At the r2SCAN ΔSCF on r2SCAN+rVV10 geometries level, a surface Hf atom (bonded to 6 O, and to Cl of the adsorbate; 1.9 Å below the adsorbate-free surface's top heavy atom; one of 2 alike) beside reacted PCl3 (split into Cl2P (on Hf and O) and Cl (on Hf)) on monoclinic HfO₂(-111) hydroxylated to 2.3 bridged and 2.3 terminal OH groups/nm² (surface coverage 0.76 nm⁻²) (remark: its lab check passed, but had no case like this; other products may be lower; less sure for a transition metal in a compound) shows a XPS chemical shift of Hf 4f7/2 from the substrate component of 0.02 eV, an initial-state contribution to the Hf 4f7/2 core-level shift relative to the substrate peak of -0.02 eV and a core-hole screening contribution to the Hf 4f7/2 BE shift relative to the substrate signal of 0.04 eV.